Computed values

| Compound | Symmetry | System | Method | Remark | Surface energy γ [J/m²] |
|---|---|---|---|---|---|
| zinc-blende cadmium monosulfide(110) surface | F-43m | 14.5 Å film | Stillinger-Weber (force field) | - | 0.92 |
| monoclinic PtNiGeSi(010) surface | P2_1/m | 5.3 Å film | PBE | doubtful: it includes the strain energy of another functional's geometry | 1.50 |